Task: estimate the r2SCAN result for 4H-SiC with an a-Ti0.9Ga0.1O1.95 overlayer (remark: a learned potential made the glass).
Answer: insulator density 3.350 g/cm³ and insulator's optical permittivity 4.350

Q: What does r2SCAN give for MoS2 monolayer with an a-Ti0.8Er0.2O1.63N0.18 overlayer (remark: a learned potential made the glass; this method failed its lab check)?
A: The insulator density is 4.482 g/cm³ and the insulator's optical permittivity is 4.925.

Q: What does r2SCAN give for GaN with an a-Al0.8Sm0.2O1.5 overlayer (remark: a learned potential made the glass)?
A: The insulator density is 4.038 g/cm³ and the insulator's optical permittivity is 2.965.

Task: estimate the r2SCAN result for GaN with an a-Sc0.8Ga0.2O1.5 overlayer (remark: a learned potential made the glass).
Answer: insulator density 3.927 g/cm³ and insulator's optical permittivity 4.002